Task: estimate the DFT (PBEsol) result for ScGaO₃ (C2/m).
Answer: net magnetization 0.00 μB per atom

Task: estimate the r²SCAN+rVV10 result for Mg₂CdTe₃ (Cc).
Answer: D_calc 4.45 g/cc, E_hull (compound itself excluded from the hull) 2 meV/atom and E_coh 2.92 eV atom⁻¹